B2GP-PLYP-D3(BJ)//ωB97X-D3(BJ) run on the gas-phase dissociative ionization e⁻ + YH(OMe)2 → YH(OMe)⁺ + OCH3 + 2 e⁻ (remark: not checked against measurements) finished: thermochemical threshold at 0 K = 10.69 eV
rev-vdW-DF2 run on bare Cu(111), ordered monolayer of the alcohol C4H10O (R-OH → RO* + ½ H2, R = butyl), 3.64 molecules per nm², 1 per cell (remark: not checked against measurements) finished: energy change per molecule on reaction of the gas with the uncoated surface (negative if energy is released) = -0.52 eV, energy change per unit area on reaction of the gas with the uncoated surface (negative if energy is released) = -1.9 eV/nm², work function of the bare surface = 5.07 eV
r2SCAN+rVV10 run on non-polar Pbcn-phase HfO2:Si (3.12% cation-site substitution) with uncompensated vacancies on 3.12% of the O sites, stress-free, one quasi-random Hf31SiO62 cell finished: average Bader charge of Si = 1.01 e, average Bader charge of Hf = 2.71 e, average Bader charge of O = -1.37 e
r2SCAN on HSE06 geometries run on Si, H_{i} center, charge 0, spin 1/2, about D3d symmetry, nucleus: Si with 4 Si at 2.34 to 2.36 Å, 3.55 Å from the atom with the most spin, mean of 6 alike (remark: this charge is never the stable one; probably depends on the cell's size) finished: spin density integrated over the atom's Voronoi cell = 0.013 electrons
r2SCAN+rVV10 run on SnS-type GeS monolayer, at +4% biaxial strain, uniform polarization reversal at fixed lattice, s is the path length over all atoms (remark: not checked against measurements) finished: metal-atom polar displacement along the armchair axis (s = 0.26 Å) = 0.69 angstrom, metal-atom polar displacement along the armchair axis (s = 0.57 Å) = 0.52 angstrom, metal-atom polar displacement along the armchair axis (s = 0.86 Å) = 0.31 angstrom, metal-atom polar displacement along the armchair axis (s = 1.32 Å) = 0.08 angstrom, metal-atom polar displacement along the armchair axis (s = 1.71 Å) = 0.00 angstrom
harmonic transition-state theory on rev-vdW-DF2 run on NHCH2CH2N(ads) → NCH2CH2N(ads) + H(ads) on NiAl(110) with mixed Al/Ni termination (remark: this method missed its lab check on barriers) finished: log10 k_fwd (s⁻¹) at 200 °C = 4.4, log10 k_fwd (s⁻¹) at 300 °C = 5.9, log10 k_fwd (s⁻¹) at 400 °C = 7.1, log10 of the site-normalized backward rate constant in s⁻¹ at unit coverages, 300 °C = 4.2
transition-state theory on r2SCAN+rVV10 run on amorphous SiO2 film surface with an areal OH density of 4.1/nm², tricarbonyl(cycloheptatriene)molybdenum adsorbed on a full inhibitor layer of acetic acid (bound by AcOH + OH* → C2H3O2* + H2O; 3.4 per nm²), less one molecule per cell,, 1.45 nm² cell, gas at 10 Pa (remark: not checked against measurements; one patch of a glass that a learned potential made; the slab has a lower form; with estimated vibrations) finished: log₁₀ of the equilibrium fractional surface coverage of the undissociated molecule at 250 °C, reactions excluded = -7.3
r2SCAN run on GaN, S_{N}–V_{N} complex, charge 0 (remark: such values missed their lab check) finished: initial-state N 1s BE shift vs. the perfect crystal (avg. of 2 atoms, 4.7 Å from defect center) = 0.23 eV